Within r2SCAN meta-GGA, TaInCd2O6 [R3, no. 146] is found to have a D_calc of 8.153 g/cm3, a mean NN distance of 2.050 Å, an a-axis lattice constant of 5.538 Å, a unit-cell parameter c of 14.18 Å and a d_avg (Cd site to first-shell neighbours) of 2.300 Å.